DFT results

- defect chalcopyrite CdIn2Se4 (I-4): r²SCAN+rVV10 volumetric mass density 5.46 g/cm³, energy above the convex hull of competing phases -25 meV atom⁻¹, atomization energy per atom 3.20 eV/atom [measured: density = 5.54 g/cm³ (β)]
- cubic ordered Sr₀.₅Ca₀.₅Pd₂ (F-43m): DFT (r2SCAN) volumetric mass density 7.85 g/cm³, energy above the convex hull of competing phases 9 meV atom⁻¹, atomization energy per atom 4.06 eV/atom, Fermi-level density of states 0.44 per eV per atom
- triclinic PbHB₂O₄F (P1): r²SCAN+rVV10 volumetric mass density 5.98 g/cm³, energy above the convex hull of competing phases 37 meV atom⁻¹, atomization energy per atom 5.60 eV/atom
- SbF3 (C2): r²SCAN+rVV10 volumetric mass density 4.47 g/cm³, energy above the convex hull of competing phases 38 meV atom⁻¹, atomization energy per atom 3.84 eV/atom [measured: SbF3 (Ama2): density = 4.42 g/cm³ (single crystal, X-ray density, X-ray diffraction), cohesive energy = 3.66 eV per atom (heats of formation)]
- monoclinic Hg₃(SeO₄)(TeO₃)₂ (P2₁): r²SCAN+rVV10 volumetric mass density 7.60 g/cm³, energy above the convex hull of competing phases 40 meV atom⁻¹, atomization energy per atom 3.21 eV/atom
- orthorhombic KB₂C₄ (Amm2): DFT (r2SCAN) volumetric mass density 1.89 g/cm³, energy above the convex hull of competing phases 111 meV atom⁻¹, atomization energy per atom 6.28 eV/atom, Fermi-level density of states 0.27 per eV per atom
- rhombohedral Ra₂AsBr (R-3m): r²SCAN+rVV10 volumetric mass density 6.05 g/cm³, energy above the convex hull of competing phases -37 meV atom⁻¹, atomization energy per atom 3.73 eV/atom
- K3SrB5O10 (P-1): r²SCAN+rVV10 volumetric mass density 2.76 g/cm³, energy above the convex hull of competing phases 11 meV atom⁻¹, atomization energy per atom 6.07 eV/atom
- NbH2 (P63mc): DFT (r2SCAN) volumetric mass density 6.72 g/cm³, energy above the convex hull of competing phases 31 meV atom⁻¹, Fermi-level density of states 0.24 per eV per atom
- rhombohedral Na₄SrSb₂ (R-3m): r²SCAN+rVV10 volumetric mass density 3.41 g/cm³, energy above the convex hull of competing phases 29 meV atom⁻¹, atomization energy per atom 2.46 eV/atom
- monoclinic BaCa₃Ti₄O₁₂ (Pm): r²SCAN+rVV10 volumetric mass density 4.60 g/cm³, atomization energy per atom 6.61 eV/atom
- tetragonal ThNI (P4/nmm): rev-vdW-DF2 volumetric mass density 7.96 g/cm³, energy above the convex hull of competing phases -338 meV atom⁻¹
- Ag2PdCl6 (R-3): DFT (LDA) volumetric mass density 4.83 g/cm³
- tetragonal CaWO₄: r²SCAN+rVV10 volumetric mass density 6.24 g/cm³, energy above the convex hull of competing phases -135 meV atom⁻¹, atomization energy per atom 6.58 eV/atom [measured: density = 6.062 g/cm³ (scheelite)]
- rutile MnF₂ (P4₂/mnm): r²SCAN+U volumetric mass density 3.89 g/cm³ [measured: density = 3.98 g/cm³ (single crystal)]
- trigonal Cs₃Sn₂Br₉ (P-3m1): r²SCAN+rVV10 volumetric mass density 4.45 g/cm³, energy above the convex hull of competing phases 10 meV atom⁻¹, atomization energy per atom 3.03 eV/atom